First-principles data

CsK₃ (P4/mmm, no. 123) by DFT-PBEsol → lattice constant a 5.349 Å, lattice constant c 10.96 Å, density 1.325 g/cm³, mean distance to the nearest neighbour 4.582 Å, mean distance from K to its 8 nearest neighbours 4.610 Å
ilmenite-type KO₃Sb by DFT-PBEsol (remark: doubtful: it includes the strain energy of another functional's geometry) → energy of formation -1.69 eV per atom